Calculated properties

Task: estimate the ωB97X-D3(BJ) result for the gas-phase ligand exchange WO2Cl2 + Zn(C2H5)2 → WO2(C2H5)Cl + Zn(C2H5)Cl.
Answer: length of the reacting W–Cl bond in the first reactant 2.25 angstrom, W–Cl Mayer bond order in the first reactant (reacting bond) 1.09, Hirshfeld atomic charge on tungsten in reactant 1 0.78 e, length of the reacting Zn–C bond in the second reactant 1.96 angstrom, Mayer bond index for the Zn-C bond that reacts in the second reactant 0.97 and Hirshfeld charge on Zn in the second reactant 0.48 e

Q: What does ωB97X-D3(BJ) give for the gas-phase ligand exchange WO2Cl2 + Si2H6 → WH(O)2Cl + SiH3SiH2Cl?
A: The length of the reacting W–Cl bond in the first reactant is 2.25 angstrom, the W–Cl Mayer bond order in the first reactant (reacting bond) is 1.09, the Hirshfeld atomic charge on tungsten in reactant 1 is 0.78 e, the length of the reacting Si–H bond in the second reactant is 1.49 angstrom, the Mayer bond index for the Si-H bond that reacts in the second reactant is 0.95 and the net atomic charge of the reacting Si in reactant 2 by Hirshfeld partitioning is 0.2 e.

Task: estimate the ωB97X-D3(BJ) result for the ligand redistribution WCl6(g) + SiH2Cl2(g) → WHCl5(g) + SiHCl3(g).
Answer: length of the reacting W–Cl bond in the first reactant 2.27 angstrom, W–Cl Mayer bond order in the first reactant (reacting bond) 1.17, Hirshfeld atomic charge on tungsten in reactant 1 0.57 e, length of the reacting Si–H bond in the second reactant 1.47 angstrom, Mayer bond index for the Si-H bond that reacts in the second reactant 0.94 and Hirshfeld charge on Si in the second reactant 0.35 e

Task: estimate the ωB97X-D3(BJ) result for the ligand redistribution WOF4(g) + AlCl3(g) → WOClF3(g) + AlCl2F(g).
Answer: W-Cl distance (new bond, first product) 2.27 angstrom, Mayer's bond order for the new tungsten-chlorine bond in the first-listed product 1.13, W Hirshfeld charge (first product) 0.92 e, newly formed Al–F bond distance in product 2 1.64 angstrom, Mayer bond order between the newly bonded Al and F atoms in the second product 1.15 and Al Hirshfeld charge (product 2) 0.64 e

Q: What does ωB97X-D3(BJ) give for the pre-reaction complex of the gas-phase insertion WOCl4 + SiCl2 → WO(SiCl3)Cl3 (multiplicity: singlet)?
A: The d(W–Cl) for the bond broken by the reaction is 2.43 angstrom, the W–Cl Mayer BO (bond cleaved in the reaction) is 0.68, the W-Si internuclear distance for the bond formed in going from reactants to products is 3.56 angstrom, the MBO of the W–Si bond that forms in the reaction is 0.00, the Si-Cl internuclear distance for the bond formed in going from reactants to products is 2.45 angstrom and the MBO of the Si–Cl bond that forms in the reaction is 0.51.

Q: What does ωB97X-D3(BJ) give for the TS of the silylation WO2Cl2(g) + Si2H6(g) → WO2(SiH3)Cl(g) + SiH3Cl(g) (reaction path with 2S+1 = 1)?
A: The length of the breaking W–Cl bond is 2.53 angstrom, the Mayer bond order of the breaking W–Cl bond is 0.52, the breaking Si–Si bond length is 2.87 angstrom, the Mayer bond-order index for the dissociating Si-Si bond is 0.24, the interatomic distance R(W-Si) of the incipient bond is 2.54 angstrom and the Mayer bond order between the bond-forming W and Si atoms is 0.83.

Q: What does ωB97X-D3(BJ) give for the gas-phase ligand exchange WH2Cp2 + SiH2Cl2 → WHCp2Cl + SiH3Cl?
A: The W-Cl distance (new bond, first product) is 2.45 angstrom, the Mayer's bond order for the new tungsten-chlorine bond in the first-listed product is 0.83, the W Hirshfeld charge (first product) is 0.27 e, the newly formed Si–H bond distance in product 2 is 1.48 angstrom, the Mayer bond order between the newly bonded Si and H atoms in the second product is 0.95 and the Si Hirshfeld charge (product 2) is 0.34 e.

Q: What does ωB97X-D3(BJ) give for the gas-phase ligand exchange WCl5 + AlH3 → WHCl4 + AlH2Cl?
A: The length of the reacting W–Cl bond in the first reactant is 2.30 angstrom, the W–Cl Mayer bond order in the first reactant (reacting bond) is 1.10, the Hirshfeld atomic charge on tungsten in reactant 1 is 0.51 e, the length of the reacting Al–H bond in the second reactant is 1.59 angstrom, the Mayer bond index for the Al-H bond that reacts in the second reactant is 0.95 and the Hirshfeld charge on Al in the second reactant is 0.49 e.

Task: estimate the ωB97X-D3(BJ) result for the gas-phase insertion reaction of SiCl2 with WOCl4 giving WO(SiCl3)Cl3.
Answer: distance in the product between the formerly bonded W and Cl atoms 3.91 angstrom, W-Cl Mayer BO (cleaved bond, product) 0.03, r_W–Si (new bond, product geometry) 2.57 angstrom, MBO of the newly formed W–Si bond in the product 0.83, r_Si–Cl (new bond, product geometry) 2.03 angstrom and MBO of the newly formed Si–Cl bond in the product 1.22

Task: estimate the ωB97X-D3(BJ) result for the gas-phase reaction WCl5 + cyclo[NHSiH2NHSiH2] → W(NHSiH2NHSiH2Cl)Cl4 (second reactant: a molecular model of a silazane ring of two Si; surface modeled: silicon nitride).
Answer: distance in the product between the formerly bonded W and Cl atoms 4.51 angstrom, W-Cl Mayer BO (cleaved bond, product) 0.00, r_W–N (new bond, product geometry) 1.89 angstrom, MBO of the newly formed W–N bond in the product 1.36, r_Si–Cl (new bond, product geometry) 2.06 angstrom and MBO of the newly formed Si–Cl bond in the product 1.11